Computed values

| Crystal | Method | Remark | Result |
|---|---|---|---|
| single Cu adatom at a B-type step on Cu(111) with 50% W in the edge row, at every other site | transition-state theory on RPBE with PBEsol's prefactor | the same calculation in r2SCAN+rVV10 missed its lab check on barriers; the added element's arrangement is assumed; only a scale, as the barrier is under 3 kT | step-down hop rate per path at 250 °C 1.8e+11 s⁻¹; step-down hop rate per path at 400 °C 3.2e+11 s⁻¹ |
| single Ru adatom at a B-type step on Ru(0001) | transition-state theory on r²SCAN+rVV10 with PBEsol's prefactor | this method missed its lab check on barriers; the program warned about an electronic state; functionals disagree on its spin; the slab's magnetism may be an artefact | step-down hop rate per path at 25 °C 180 s⁻¹; step-down hop rate per path at 100 °C 20000 s⁻¹; step-down hop rate per path at 250 °C 4.3e+06 s⁻¹; step-down hop rate per path at 400 °C 8.4e+07 s⁻¹ |
| a single Cu adatom at a B step (with a triangular microfacet) of Rh(111) | transition-state theory on RPBE with PBEsol's prefactor | the same calculation in r2SCAN+rVV10 missed its lab check on barriers | step-down hop rate per path at 25 °C 94000 s⁻¹; step-down hop rate per path at 100 °C 2.8e+06 s⁻¹; step-down hop rate per path at 250 °C 1.3e+08 s⁻¹; step-down hop rate per path at 400 °C 1.1e+09 s⁻¹ |
| a single Cu adatom at a B step (with a triangular microfacet) of Ir(111) | transition-state theory on RPBE with r²SCAN+rVV10's prefactor | the same calculation in r2SCAN+rVV10 missed its lab check on barriers | step-down hop rate per path at 25 °C 6.6e+06 s⁻¹; step-down hop rate per path at 100 °C 8.5e+07 s⁻¹; step-down hop rate per path at 250 °C 1.6e+09 s⁻¹; step-down hop rate per path at 400 °C 8e+09 s⁻¹ |